Simulation summary

Within DD-PBE0, interstitial N$_{2}$ in a-InGaZnO$_{4}$ (vs. gas-phase N$_{2}$, Fermi level set to the CB edge, site by a void, relaxed structure for q = 0: N$_{2}$ molecule, zero metal coordination on each N) (remark: a learned potential made the glass; not checked against measurements; without dispersion; one site in one model; includes a lasting rearrangement of the glass) is found to have a formation energy of the defect in the 0 charge state of 1.33 eV.

The band of the O-H stretch of weakly hydrogen-bonded OH bonded to Si (one mode per cell) at the reacting site after the step O-H* + SiMe3Cl → O-SiMe2Cl* + CH4 on SiO$_{2}$ (amorphous, surface OH: 4.1 nm⁻²) (lateral cell size 1.5 nm²) was studied in r2SCAN+rVV10 (remark: such values missed their lab check in r2SCAN+rVV10; one small patch, and a learned potential made the glass; the product may have lower forms), where its harmonic frequency equals 3583 cm-1 and its harmonic wavenumber ν̃ of the deuterated analogue (D instead of H) equals 2611 cm-1.